DFT results

| Compound | Functional | Remark | log10 k at 100 °C (high-pressure limit, k in cm³ molecule⁻¹ s⁻¹) | log10 k at 200 °C (high-pressure limit, k in cm³ molecule⁻¹ s⁻¹) | log10 k at 300 °C (high-pressure limit, k in cm³ molecule⁻¹ s⁻¹) | log10 k at 400 °C (high-pressure limit, k in cm³ molecule⁻¹ s⁻¹) |
|---|---|---|---|---|---|---|
| gas-phase silylation SiH(N(CH3)2)3 + Si2H6 → CH3N(CH3)SiH(SiH3)N(CH3)CH3 + SiH3N(CH3)2 | transition-state theory with Eckart tunneling on PBE0-D3(BJ)//ωB97X-D3(BJ) | not checked against measurements | -39.0 | -34.2 | -31.0 | -28.7 |
| Hf(C2H5)Cl3 + Zn(C2H5)2 → Hf(C2H5)2Cl2 + Zn(C2H5)Cl (gas-phase ligand exchange) | transition-state theory with Eckart tunneling on ωB97M-V//ωB97X-D3(BJ) | not checked against measurements; a lower saddle may exist; part of the path wasn't followed, so the barrier may be higher; overstated, as the saddle lies below the reactants | -16.3 | -16.3 | -16.2 | -16.2 |
| the gas-phase silylation Mo(CH2CHCH2)Cp(CO)2 + SiH2Cl2 → Mo(SiHCl2)Cp(CO)2 + CH3CHCH2 | transition-state theory with Eckart tunneling on PBE0-D3(BJ)//ωB97X-D3(BJ) | not checked against measurements; part of the path wasn't followed, so the barrier may be higher | -26.4 | -23.9 | -22.3 | -21.1 |
| the gas-phase oxidative addition PtCl2(CO)2 + PH3 → PtH(PH2)Cl2(CO)2 | transition-state theory with Eckart tunneling on PBE0-D3(BJ)//ωB97X-D3(BJ) | the same calculation in ωB97M-V missed its lab check on rates; may be far slower at low pressure | -31.9 | -27.9 | -25.3 | -23.5 |
| gas-phase protolysis Mo((CH3)3CN)2(N(CH3)2)2 + H2O2 → Mo((CH3)3CN)2(N(CH3)2)(OOH) + HN(CH3)2 | transition-state theory with Eckart tunneling on ωB97M-V//ωB97X-D3(BJ) | this method missed its lab check on rates; overstated, as the saddle lies below the reactants | -15.6 | -15.7 | -15.8 | -15.7 |
| gas-phase formation of SiHI2N(CH3)2 and H2 from SiH2I2 and HN(CH3)2 by protonolysis | transition-state theory with Eckart tunneling on PBE0-D3(BJ)//ωB97X-D3(BJ) | the same calculation in ωB97M-V missed its lab check on rates | -28.2 | -25.6 | -23.8 | -22.4 |
| gas-phase abstraction Ti(N(CH3)2)2Cl2 + OH → Ti(CH3NCH2)(N(CH3)2)Cl2 + H2O | transition-state theory with Eckart tunneling on PW6B95-D3(BJ)//ωB97X-D3(BJ) | not checked against measurements; in ωB97M-V at 300 °C it's limited by collisions, so only an upper bound; overstated, as the saddle lies below the reactants | -9.3 | -9.2 | -9.2 | -9.1 |
| gas-phase formation of GeClF3 and HCl from GeCl2F2 and HF by protonolysis | transition-state theory with Eckart tunneling on PBE0-D3(BJ)//ωB97X-D3(BJ) | the same calculation in ωB97M-V missed its lab check on rates | -25.9 | -23.2 | -21.4 | -20.1 |
| gas-phase protolysis Ti(NH2)CpCl2 + NH3 → Ti(NH2)2CpCl + HCl | transition-state theory with Eckart tunneling on PBE0-D3(BJ)//ωB97X-D3(BJ) | the same calculation in ωB97M-V missed its lab check on rates | -22.8 | -20.6 | -19.3 | -18.3 |
| gas-phase protolysis Pt(CH3O)(MeCp)(CH3)2 + CH3OH → Pt(CH3O)2(MeCp)(CH3) + CH4 | transition-state theory with Eckart tunneling on ωB97M-V//ωB97X-D3(BJ) | this method missed its lab check on rates; part of the path wasn't followed, so the barrier may be higher | -37.6 | -32.7 | -29.5 | -27.3 |
| the gas-phase protolysis CrO2Cl2 + (CH3)2NNH2 → CrO2(CH3N(CH3)NH)Cl + HCl | transition-state theory with Eckart tunneling on r2SCAN-D4//ωB97X-D3(BJ) | the same calculation in ωB97M-V missed its lab check on rates; part of the path wasn't followed, so the barrier may be higher | -17.7 | -17.3 | -17.0 | -16.7 |
| insertion GeCl4(g) + GeH2(g) → GeH2ClGeCl3(g) | transition-state theory with Eckart tunneling on PW6B95-D3(BJ)//ωB97X-D3(BJ) | the same calculation in ωB97M-V missed its lab check on rates; overstated, as the saddle lies below the reactants; may be far slower at low pressure | -12.1 | -12.4 | -12.6 | -12.7 |